| Crystal | Symmetry | Case | Theory | Remark | Result |
|---|---|---|---|---|---|
| adsorbate-free β-Si3N4(0001) | - | C atom (bonded to H and 2 O, and to N of the surface) of intact adsorbed HCOOH, θ = 0.67 nm⁻² | r2SCAN+rVV10 | the surface is metastable, as it has a lower form; at best metastable, as a reacted form is lower | interatomic distance between bonded C and H atoms 1.09 angstrom; min. C-O bond distance 1.37 angstrom; largest bonded C–O distance 1.38 angstrom; interatomic distance of the C-N bond (adsorbate to substrate) 1.52 angstrom; vertical position with respect to the top non-H surface atom prior to adsorption 1.1 angstrom |
| amorphous SiO2 with 2.1 OSiMe3 and 2.1 OH per nm² | - | band of the antisymmetric Si-O stretch of OH bonded to Si (one mode per cell), 1.5 nm² cell | rev-vdW-DF2 | not checked against measurements; one small patch, and a learned potential made the glass | integrated IR absorption intensity per cell, polarised along the surface normal 4.7 km/mol |
| boron nitride | F-43m, cubic | primary knock-on nitrogen atom, 32.6 eV PKA bonded to 4 B, 184-atom supercell, 0 K, recoil along [0.75 0.4 1], 54° from the direction to a bonded neighbor, impact parameter 0.9 Å relative to the N atom 2.4 Å ahead, single trajectory | r²SCAN | not checked against measurements | stored defect energy after relaxation 14.64 eV |
| amorphous In-Zn-O with In:Zn = 1:3 | - | 11 non-hydroxyl O atoms (those within 4 Å of the defect) at interstitial H (charge -1; as a hydroxyl; nearest metals In at 2.4 Å, In at 2.5 Å, Zn at 2.6 Å, Zn at 2.8 Å and In at 3.0 Å) | r²SCAN | not checked against measurements; a learned potential made the glass; it may ionize in a larger cell; metals trap two of the electrons, and in HSE06 such forms are almost never as stable as charge +1; without the cell's charged background, about 0.2 eV higher per unit of positive charge | average initial-state O 1s BE shift vs. the same atoms in the defect-free cell -0.03 eV |
| titanium disilicide | Fddd, orthorhombic | random substitution of titanium by rhodium, 9% of Ti sites, equivalent to 2.9 per 100 total lattice sites | LDA on PBEsol geometries | - | g(EF), electronic density of states per atom at the Fermi level 0.35 states/(eV atom) |
| the reaction Ni(CH2CHCH2)(Cp)* + O* → Ni(CH2CHCH2)* + cyclo[CH(O)CHCHCHCH]* on Ni(111) | - | - | harmonic transition-state theory on r2SCAN+rVV10//rev-vdW-DF2 | the same calculation in rev-vdW-DF2 missed its lab check on barriers; its magnetic state may differ from rev-vdW-DF2's; the path may rise further; only an estimate, as no saddle converged | log10 of the site-normalized backward rate constant in s⁻¹ at unit coverages, 300 °C 7.0 |
| chlorinated monoclinic HfO2(-111), with 2.3 terminal Cl and 6.9 bridging Cl per nm² | - | one impact of a neutral 50 eV Ar atom, incident along the normal, aimed at a point 0.1 Å from the middle of the widest gap between the top atoms, on a line that passes 0.14 Å from O 0.6 Å below the top and 1.89 Å from Hf 0.1 Å below the top, slab at 0 K, depths below the host's highest atom, negative above it | r2SCAN molecular dynamics | one trajectory, not a mean | kinetic energy of the target slab 26.9 fs into the simulation 2.24 eV; kinetic energy of the target slab 30.2 fs into the simulation 6.80 eV; kinetic energy of the target slab 62.5 fs into the simulation 20.17 eV; kinetic energy of the target slab 102.2 fs into the simulation 11.55 eV; kinetic energy of the target slab 207.8 fs into the simulation 12.10 eV; kinetic energy of the target slab 330.8 fs into the simulation 11.63 eV |
| pristine RuAl(110) | - | ordered monolayer of the phosphonic acid C10H6F17O3P (R-PO(OH)2 → RPO3H* + ½ H2, R = 1H,1H,2H,2H-perfluorodecyl), molecules packed at 2.28 per nm², 2 to a cell | rev-vdW-DF2 | this kind of calculation missed its lab check; r2SCAN+rVV10's magnetism here may be an artefact; such changes were mostly too negative | work function difference (coated minus uncoated) -1.36 eV |